Simulation summary

Ni(111) on PbWO4(101) (scheelite structure) by r2SCAN+rVV10 (remark: this method failed a lab check: a work of adhesion's change between two substrates) -> work of separation 0.780 J/m², work of adhesion (at most twice the metal's surface energy) 0.779 J/m², contact angle 133 degrees